DFT results

GLLB-SC run on ordered Ga0.5Al0.5P (No. 156), -1% biaxial strain in the (0001) plane finished: electron band mass = 0.29 m_0
HISS+SOC run on C30H20OS (No. 2) finished: electron band mass = 2.17 m_0
BLYP run on NiPtTi2Si2 (No. 160) finished: electron band mass = 3.31 m_0
PBEsol run on ordered Cs0.5Li0.5O (No. 15) (remark: doubtful) finished: electron band mass = 1.01 m_0
r2SCAN run on indium niobate (No. 13), +0.5% uniaxial strain along [010] (remark: doubtful) finished: electron band mass = 1.16 m_0
r2SCAN run on AgBGeS4 (I-4) finished: electron band mass = 0.44 m_0
rev-vdW-DF2 run on InPS (No. 12) finished: electron band mass = 0.23 m_0
r2SCAN run on LuCaNaF6 (No. 143) finished: electron band mass = 0.55 m_0
PBEsol run on ordered Hf0.75Ti0.25O2 (No. 166), at 12 GPa finished: electron band mass = 2.05 m_0
r2SCAN run on Cu2CaSiTe3S (No. 7) (remark: doubtful) finished: electron band mass = 0.99 m_0
mBJ run on YMgNO (No. 29) finished: electron band mass = 0.40 m_0
r2SCAN run on GaSbAl4N2P4 (No. 8) finished: electron band mass = 0.35 m_0
HISS run on COTe (No. 160), at 1 GPa finished: electron band mass = 0.86 m_0
HISS run on tin(IV) fluoride (No. 15), at 2 GPa finished: electron band mass = 0.54 m_0
LDA run on Mo2CaBaO8 (No. 82) (remark: doubtful) finished: electron band mass = 2.16 m_0
AM05 run on ZnHg2Pb2Te5 (No. 119) finished: electron band mass = 0.40 m_0
mBJ run on Al2MgGeN4 (No. 121) finished: electron band mass = 0.34 m_0
r2SCAN run on SnIn2PbO6 (No. 148), at 3 GPa finished: electron band mass = 0.31 m_0
r2SCAN run on InSeO3F (No. 2) finished: electron band mass = 0.74 m_0
r2SCAN+D3(BJ) run on C8H10P2 (No. 14), at 2 GPa (remark: doubtful) finished: electron band mass = 1.56 m_0
HSE06 run on MgBe4Te5 (No. 119), on the lattice of Be4CdTe5 (remark: doubtful) finished: electron band mass = 0.36 m_0
r2SCAN run on cadmium diarsenide (No. 98), +0.8% biaxial strain in the (100) plane finished: electron band mass = 0.22 m_0; vs expt.: unstrained CdAs2 (I4122): electron mass 0.2 m_e
HLE17 run on BeTe (F-43m), +1.6% biaxial strain in the (111) plane, other dimensions held finished: electron band mass = 0.41 m_0
PBEsol run on SiO2 (P6322), -2.4% uniaxial strain along [11-20] finished: electron band mass = 0.56 m_0; vs expt.: SiO2 (amorphous): electron mass 0.5 m_e (film, tunnelling effective mass, thermally grown thin oxide, Fowler-Nordheim tunnelling)